## interstitial H near the interface of HfO2 on Si(001), 0.2 Å into the Si from interface 1, the upper (001) face of Si against HfO2, bonded to 1 O at charge +1, bonded to 2 Hf at charge -1
HSE06 results
remark: one site in one model; one charge is only metastable; its depth differs with its charge; this method missed its lab check
transition level above valence band of Si (+1/-1): 1.43 eV
transition level below conduction band of Si (+1/-1): -0.30 eV
transition level above valence band of amorphous HfO2 (+1/-1): 3.60 eV
transition level below conduction band of amorphous HfO2 (+1/-1): 1.95 eV

## zinc blende GaN with Zn on 4.17% of the cation sites and Sn on 4.17% of the cation sites, stress-free, one quasi-random Ga44Zn2Sn2N48 cell
r2SCAN+rVV10 results
effective coordination number of Ga: 4.0
mean bond length of Ga: 1.946 Å
effective coordination number of Sn: 4.0
mean bond length of Sn: 2.049 Å
effective coordination number of Zn: 4.0
mean bond length of Zn: 2.015 Å

## OH on acac-precovered Mo(110) (2.3 acac/nm²), 1.75 nm² cell, acac: acetylacetonate
rev-vdW-DF2 results
remark: this method missed its lab check on clean surfaces; the layer rearranges into a lower form than its reference; the clean surface's cell may differ in width
change in adsorption energy from the clean surface (positive if weaker): 0.18 eV

## SiMe3(NHSiMe3) adsorbed on Si(111), with one Cl on each top Si atom, coverage 0.87 per nm², intact
rev-vdW-DF2//r2SCAN+rVV10 results
remark: not checked against measurements
adsorption energy (negative if bound): -0.44 eV